Calculated properties

At the harmonic transition-state theory on r²SCAN+rVV10//rev-vdW-DF2 level, the decomposition of SiH₃Cl* to SiH₂Cl* + H* over silicon-terminated tetragonal MoSi₂(112) with preadsorbed bromine (6.5 atoms/nm²) (1.24 nm² surface supercell) (remark: the same calculation in rev-vdW-DF2 missed its lab check on clean surfaces' barriers; the layer has a lower arrangement that the search missed; the barrier may be too high, as the path starts above the reactants' lowest state; the surface itself rearranges; the layer rearranges into a higher form than its reference, and a lower one may exist) shows a log10 of the reactive uptake coefficient at 300 °C, excluding site blocking by the layer of -8.9.
According to HSE06 on r²SCAN geometries, an In atom (bonded to 5 O; 3.27 Å from the defect) at an O vacancy with one H 2.5 Å away (charge -1; as H on metal; the missing O was bonded to 3 In and 1 Ga; the metals nearest to the vacant site are Ga at 1.6 Å, In at 2.1 Å, In at 2.2 Å, In at 2.4 Å and In at 3.6 Å) in amorphous In-Ga-Zn oxide (In:Ga:Zn = 10:1:1) (remark: such values missed their lab check, which had only other elements; a learned potential made the glass; the structure isn't a minimum in HSE06; metals trap two of the electrons, and in HSE06 such forms are almost never as stable as charge +1) has a C_Q(¹¹⁵In) of 170 MHz.
At the r2SCAN level, Cr at the coincidence interface of Ru(0001) with N-terminated TiN(111) (one solute atom per 1.01 nm², matched at 16:13 surface cells, rotated by 13.9°, TiN strained by 0.3% and 0.3%) (remark: this method missed its lab check; an idealized interface, with no sites tried inside the TiN) shows a ΔW_sep per solute atom (Rice-Wang), solute on the TiN fracture surface, negative for embrittlement of -0.44 eV and a segregation-induced change in W_sep per unit area (solute staying on the TiN fracture surface) of -0.07 J/m².
At the binary-encounter-Bethe (BEB) theory on G0W0 levels//ωB97X-D3(BJ) level, gaseous AsH(OMe) (name: hydrido(methoxo)arsenic) (remark: not checked against measurements) shows a total cross section for ionization by electron impact at 70 eV of 9.17 Å², a total cross section for ionization by electron impact at 100 eV of 8.83 Å², a total cross section for ionization by electron impact at 200 eV of 6.93 Å², a total cross section for ionization by electron impact at 500 eV of 4.03 Å² and a total cross section for ionization by electron impact at 1000 eV of 2.43 Å².